Simulation summary

1. In2GaAl2As5 (R3m), (11-20) surface, 4.1 Å film: PBEsol+D3(BJ) ionization potential (IP) 5.29 eV
2. columbite titanium dioxide(100) surface, 9.1 Å film: DFT (PBE) ionization potential (IP) 7.77 eV; vs observed: TiO2 (phase not stated): ionisation energy 7.3 eV
3. Al4 In1 Sb5(100) surface (Imm2, orthorhombic), 6.7 Å film: DFT (PBE) ionization potential (IP) 4.88 eV
4. Hf1 S4 Sn1, (110)-cut slab, about 8 Å thick ({100} on the underlying cubic axes), with Te for the outermost S: HSE06@PBE ionization potential (IP) 6.05 eV
5. GaAl4As5 (R3m), (11-20) surface, 6.1 Å film: PBE+D3(BJ) ionization potential (IP) 5.36 eV
6. In3Ga3S2Se4 (Cm), sheet, 2 layers: r2SCAN+D3(BJ) (remark: doubtful) ionization potential (IP) 5.98 eV
7. As3 Br1 Cl2 Zn6(10-10) surface (P31m, trigonal), 18.5 Å film: DFT (PBEsol) ionization potential (IP) 4.67 eV
8. GaSb (gallium antimonide), (10-10)-cut slab, about 11 Å thick: DFT (PBEsol) ionization potential (IP) 4.48 eV